Simulation summary

PET-MAD-S 1.6 (machine-learned potential) predicts that ZrSnSe₄ (Imma, orthorhombic) has a lowest zone-center optical phonon frequency (negative if imaginary) of 36.57 1/cm. PET-OMat-S (machine-learned potential) gives RhCoAl₂ (P4/mmm, tetragonal) a lowest zone-center optical phonon frequency (negative if imaginary) of 163.8 1/cm. SevenNet-l3i5 (machine-learned potential) predicts that AgInCuSn (Pmn2₁, orthorhombic) has a lowest zone-center optical phonon frequency (negative if imaginary) of 42.70 1/cm. optB88-vdW predicts that BiSbSeTe₂ (R3m, rhombohedral) has a lowest zone-center optical phonon frequency (negative if imaginary) of 40.57 1/cm. GGA-PBEsol predicts that ordered Hf₀.₅Zr₀.₅N (P-6m2, hexagonal) has a lowest zone-center optical phonon frequency (negative if imaginary) of 158.5 1/cm. PET-MAD-S 1.6 (machine-learned potential) gives TiNbCN (P4/mmm, tetragonal) a lowest zone-center optical phonon frequency (negative if imaginary) of 184.0 1/cm. SevenNet-0 (machine-learned potential) gives In3GaAlP5 (R3m) a lowest zone-center optical phonon frequency (negative if imaginary) of 41.84 1/cm. MACE-MPA-0 (machine-learned potential) gives LuGaO₃ (C2/m, monoclinic) a lowest zone-center optical phonon frequency (negative if imaginary) of 49.29 1/cm. GGA-PBEsol gives ordered NiP₀.₅As₀.₅ (C2/m, monoclinic) a lowest zone-center optical phonon frequency (negative if imaginary) of 64.46 1/cm. MACE-MPA-0 (machine-learned potential) gives MgNiF₄ (Cmmm, orthorhombic) a lowest zone-center optical phonon frequency (negative if imaginary) of 82.52 1/cm. MACE-MPA-0 (machine-learned potential) gives RuNiAl₂ (P4/mmm, tetragonal) a lowest zone-center optical phonon frequency (negative if imaginary) of 151.0 1/cm. GGA-PBE gives ordered Zr₀.₅Ti₀.₅PtSi (Pmn2₁, orthorhombic) a lowest zone-center optical phonon frequency (negative if imaginary) of 73.74 1/cm. MACE-MPA-0 (machine-learned potential) predicts that Au₄O₃S₃ (C2, monoclinic) has a lowest zone-center optical phonon frequency (negative if imaginary) of 58.47 1/cm. PET-OMat-S (machine-learned potential) predicts that Sn₂GeSeTe₂ (P3m1, trigonal) has a lowest zone-center optical phonon frequency (negative if imaginary) of 43.40 1/cm. MACE-MPA-0 (machine-learned potential) gives TiTaSi₂ (Immm, orthorhombic) a lowest zone-center optical phonon frequency (negative if imaginary) of 49.66 1/cm. GGA-PBE gives GaAlNP (R3m, rhombohedral) a lowest zone-center optical phonon frequency (negative if imaginary) of 117.3 1/cm. GGA-PBEsol predicts that Nb₃V (Pmma, orthorhombic) has a lowest zone-center optical phonon frequency (negative if imaginary) of 72.87 1/cm. PET-MAD-S 1.6 (machine-learned potential) predicts that TlBiSeTe (R3m, rhombohedral) has a lowest zone-center optical phonon frequency (negative if imaginary) of 39.76 1/cm. MACE-MPA-0 (machine-learned potential) predicts that PbSnSSe (R3m, rhombohedral) has a lowest zone-center optical phonon frequency (negative if imaginary) of 25.00 1/cm. PET-OMat-S (machine-learned potential) gives ZrCuInBi (P4/nmm, tetragonal) a lowest zone-center optical phonon frequency (negative if imaginary) of 36.17 1/cm. rev-vdW-DF2 gives MoSeTe (P6₃mc, hexagonal) a lowest zone-center optical phonon frequency (negative if imaginary) of 26.56 1/cm. GGA-PBEsol gives InGaAlAs₃ (P3m1, trigonal) a lowest zone-center optical phonon frequency (negative if imaginary) of 43.95 1/cm. GGA-PBEsol gives ordered CuIn₀.₅Al₀.₅O₂ (P-3m1, trigonal) a lowest zone-center optical phonon frequency (negative if imaginary) of 50.88 1/cm and an average ε_∞ of 5.544. GGA-PBE gives Ni2GeSi (Pmn21) a lowest zone-center optical phonon frequency (negative if imaginary) of 119.1 1/cm.